Computed values

platinum ditelluride in Pnma, no. 62 | r2SCAN+D3(BJ) | volumetric mass density: 10.00 g/cm^3 | average distance from each atom to its closest neighbor: 2.688 Å | length of lattice vector a: 13.93 Å | lattice parameter b: 4.046 Å | lattice parameter c: 5.306 Å | minimum nearest-neighbour distance for Pt: 2.685 Å [experiment: PtTe2 (moncheite, P-3m1): density 10.16 g/cm³]
CaHfPb2O6 in F-43m | SCAN (remark: doubtful) | directionally averaged hole effective mass (harmonic mean): 1.494 m_0